Q: What does r2SCAN give for a Si dangling bond (backed by two Si and one O) with added H near the interface of La-doped HfO2/SiO2 on Si(001) (d = 0.5 Å into Si, interface 1: upper Si(001)/SiO2) (remark: one site in one model; a lower structure may be missing; the same calculation in HSE06 missed its lab check)?
A: The binding energy (positive if bound) relative to interstitial H 6.5 Å into the Si (Fermi level at the VBM of Si) is 2.34 eV, the binding energy (positive if bound) relative to interstitial H 6.5 Å into the Si (Fermi level at mid-gap of Si) is 2.72 eV and the binding energy (positive if bound) relative to interstitial H 6.5 Å into the Si (Fermi level at the CBM of Si) is 2.68 eV.